We ran HSE06 on r²SCAN geometries on a Ga atom (neighbours O at 1.76, 1.79 and 1.81 Å; nearest metal Zn at 3.10 Å; 2.25 Å from the defect) at an O vacancy (charge +2; the missing O was bonded to 1 In and 2 Ga; nearest metals Ga at 2.2 Å, In at 2.5 Å, Ga at 2.7 Å, Ga at 3.2 Å and In at 3.7 Å) in amorphous InGaZnO4 quenched at 3 K/ps (remark: such values missed their lab check; a learned potential made the glass; includes a lasting rearrangement of the glass) and found that its ⁷¹Ga quadrupolar coupling constant C_Q is 65.5 MHz and its EFG asymmetry parameter η is 0.37.